First-principles data

r2SCAN+rVV10 run on Ti₆Cu₂Ag [I4/mmm, tetragonal] finished: V/N = 16 Å^3/atom
HSE06 run on CsRbSnF₄ [Pnma, orthorhombic] finished: computed E_g = 2.2 eV
r2SCAN+rVV10 run on CsYCdTe₃ [Cmcm, orthorhombic] finished: dn_avg/dP = 54.25 10⁻³ per GPa, maximum stress-optic coefficient = 23.93 per TPa, highest AO figure of merit for longitudinal acoustic waves = 171 10⁻¹⁵ s³/kg, maximum n⁷p²/(ρv) for Brillouin scattering = 1222.1 10⁻⁹ m² s/kg
Boltzmann equation in r2SCAN run on Y₄N₂S₃ [C2/m, monoclinic] finished: off-diagonal fraction κ_OD/κ_L at 300 K (BTE, r2SCAN) = 1 %, average lattice thermal conductivity at 300 K (r2SCAN) = 9.3 W m⁻¹ K⁻¹, ratio of maximum to minimum directional lattice thermal conductivity at 300 K from the Boltzmann transport equation with the r2SCAN functional = 2.10, worst-direction phonon thermal conductivity k_ph at 300 K (Boltzmann transport, r2SCAN) = 6.59 W m⁻¹ K⁻¹, r2SCAN BTE mode-averaged phonon linewidth normalized by frequency at 300 K = 1.0 %
r2SCAN+rVV10 run on LiGeSbTe3 [P31] finished: magnetization M = 0.0 Bohr magnetons per atom
r2SCAN+rVV10 run on HgIBr [Pmmn, orthorhombic] finished: m_e* = 0.24 m_0
HSE06 run on Na₂TiO₃ [C2/m, monoclinic] finished: E_form = -2.5 eV atom⁻¹ [experiment: Na2TiO3 (phase not stated): formation enthalpy -1591.2 kJ/mol (298 K)]
r2SCAN run on CsTlWO4 [P-1] finished: V/N = 20 Å^3/atom
r2SCAN+U, averaged at 300 K run on In₃CrO₆ [R3, rhombohedral] finished: avg. m_h* = 9.04 m_0
r2SCAN run on Ti₃CrNiH₅ [Imm2, orthorhombic] finished: E_form = -0.3 eV atom⁻¹
r2SCAN+D4 run on 2H-CdI2 [P-3m1] finished: m_e* = 0.57 m_0
r2SCAN+rVV10 run on Na₆LiP₅O₁₆ [Cc, monoclinic] finished: V/N = 13 Å^3/atom
r2SCAN+rVV10 run on Ga₂Se₃ [I-4m2, tetragonal] finished: magnetization M = 0.0 Bohr magnetons per atom
r2SCAN run on Li₄Pd₃Ag [P-6m2, hexagonal] finished: phonon-limited resistivity along the most conductive direction at 300 K = 3.21 μΩ-cm, ρ_max/ρ_min over crystal directions = 3.05, phonon-limited resistivity at 77 K from the Ziman formula (r2SCAN) = 0.65 μΩ-cm, r2SCAN phonon-limited TCR at 300 K = 0.37 % per K, r2SCAN Drude scattering time τ at 300 K = 32.9 fs, Drude plasma frequency calculated with r2SCAN = 6.00 eV
r2SCAN run on MgNH [P3m1] finished: ρ_calc = 2.34 g cm⁻³, atomization energy per atom = 3.48 eV atom⁻¹
r2SCAN run on ReAlSi [Ibam, orthorhombic] finished: E_form = -0.5 eV atom⁻¹
r2SCAN run on Ru₃OsSi₄ [Im-3m, cubic] finished: E_form = -0.6 eV atom⁻¹
r2SCAN run on Re₂Ga₃Ge₃ [Cmmm, orthorhombic] finished: magnetization M = 0.0 Bohr magnetons per atom
HSE06 run on CsGa₂OF₅ [I4₁md, tetragonal] finished: computed direct band gap = 5.14 eV, ρ_calc = 4.84 g cm⁻³, energy relative to competing phases = 37 meV/atom
r2SCAN+rVV10 run on In₂TaCl₆ [I4/mmm, tetragonal] finished: ρ_calc = 4.37 g cm⁻³, energy relative to competing phases = 46 meV/atom, atomization energy per atom = 3.74 eV atom⁻¹
PBEsol run on K₂Sn₂O₃ [R32, rhombohedral] finished: ion-clamped dielectric constant = 5.21, wavenumber of the lowest optical phonon at the Γ point = 17 1/cm, highest zone-centre vibrational frequency including the LO shift = 710 1/cm, in-phase vibration frequency of K and its periodic replicas = 119 1/cm
r2SCAN run on HgO₂ [Pnnm, orthorhombic] finished: E_form = 0.0 eV atom⁻¹
r2SCAN run on HfCu2 [I4/mmm] finished: E_form = -0.1 eV atom⁻¹
r2SCAN+rVV10 run on K₂TiGeSe₄ [Fddd, orthorhombic] finished: E_form = -1.1 eV atom⁻¹
r2SCAN+rVV10 with independent particles and HSE06's gap run on TcOF5 [Pna21] finished: high-frequency dielectric constant ε_∞ in the independent-particle approximation = 3.86, Abbe value = 15.7, polarization-dependent absorption edge shift = 0.03 eV, absorption coefficient at 589 nm = 0.00 per μm
HSE06 run on CsBa₂HfS₄Cl [I4/mcm, tetragonal] finished: computed E_g = 3.3 eV
r2SCAN+rVV10 run on NaBeP [P6₃/mmc, hexagonal] finished: V/N = 17 Å^3/atom
PBEsol run on LiRuAl₂ [Fm-3m, cubic] finished: ω_ln = 18.8 meV, defect-free London length λ_L = 36 nm, superconducting coherence length in the clean limit = 3061 nm, λ × mean-squared phonon energy = 242 meV²
r2SCAN run on RbInH₂ [Cmcm, orthorhombic] finished: E_form = -0.2 eV atom⁻¹
r2SCAN run on BaHg(SCN)₄ [I-4, tetragonal] finished: ion-clamped dielectric constant = 3.53, wavenumber of the lowest optical phonon at the Γ point = 14 1/cm, highest zone-centre vibrational frequency including the LO shift = 2151 1/cm
PBEsol run on MgAuGa₄ [I4/mcm, tetragonal], wavelength: 633, thickness: 10 finished: smallest principal plasma frequency ħω_p = 4.06 eV, reflectance at 633 nm = 75 %, LSPR quality factor −ε′/ε″ (λ = 633 nm) = 0.53, CIELAB lightness = 89, a* value = 0.00, CIE b* = 0.00
r2SCAN run on CaZn [Cmcm] finished: E_form = -0.2 eV atom⁻¹